{"formula": "bare Cu(111)", "case": "reaction Ru(acac)2(CO)2 → Ru(acac)(CO)2* + acac* (Ru(acac)2(CO)2 = bis(acetylacetonato)dicarbonylruthenium) at a full inhibitor layer of butanethiol (bound by BuSH → C4H9S* + ½ H2; 6.1 per nm²), 1.48 nm² cell", "xc": "rev-vdW-DF2//r2SCAN+rVV10", "remark": "not checked against measurements; a surface atom is drawn up, over an unknown barrier; from a constrained structure, not a true saddle; its electronic state is in doubt", "transition-state energy (relative to the separated reactants) [eV]": 2.49, "activation barrier (from the adsorbed state) [eV]": 2.85, "shift of the transition-state energy by the inhibitor (inhibited less uninhibited surface, each at its best site) [eV]": 3.39}
{"formula": "amorphous SiO2 with 4.1 OH per nm²", "case": "reaction O-[C3H9Si]* + Co(iPr-amd)2 → O-Co(iPr-amd)* + [C3H9Si]iPr-amd (Co(iPr-amd)2 = bis(N,N'-diisopropylacetamidinato)cobalt) at a full inhibitor layer of (dimethylamino)trimethylsilane (bound by SiMe3(NMe2) + H* → SiC3H9* + C2H7N; 2.8 per nm²), 1.45 nm² cell", "xc": "HSE06-D3(BJ)//r2SCAN+rVV10", "remark": "not checked against measurements; its electronic state is in doubt; one patch of a glass that a learned potential made; the slab has a lower form", "reaction energy (from the separated reactants to the separated products) [eV]": 1.83}
{"formula": "hydroxylated monoclinic HfO2(-111), with 2.3 terminal OH and 2.3 bridging OH per nm²", "case": "reaction O-H* + MoO2Cl2 → O-MoO2Cl* + HCl at a full inhibitor layer of butanethiol (bound by BuSH + OH* → C4H9S* + H2O; 3.8 per nm²), 1.31 nm² cell, gas at 10 Pa", "xc": "transition-state theory on optB88-vdW//r2SCAN+rVV10", "remark": "not checked against measurements; from a constrained structure, not a true saddle; the inhibitors move aside, over an unknown barrier; the products lie above the transition state; the separated products may be too high; with estimated vibrations", "log10 of the net rate per site in s⁻¹, ignoring competing reactions (250 °C)": -6.8, "log10 of the net rate per site in s⁻¹, ignoring competing reactions (400 °C)": -4.9, "log10 of the net rate per site in s⁻¹, ignoring competing reactions (550 °C)": -3.7}
{"formula": "clean Ru(0001)", "case": "reaction C4H7O2* + H2 → nPrCOOH + H* at a full inhibitor layer of butanoic acid (bound by nPrCOOH → C4H7O2* + ½ H2; 6.3 per nm²), simulation cell cross-section 1.57 nm²", "xc": "RPBE//r2SCAN+rVV10", "remark": "r2SCAN+rVV10 missed its lab check on layers' densities and losses", "activation barrier (from the adsorbed state) [eV]": 0.90, "transition-state energy (relative to the separated reactants) [eV]": 1.00, "reaction energy (from the separated reactants to the adsorbed products) [eV]": 0.67, "reaction energy (from the separated reactants to the separated products) [eV]": -1.23, "reaction energy (from the separated reactants to the separated products, with the surface annealed) [eV]": -1.48, "desorption energy of the gaseous product [eV]": -1.90}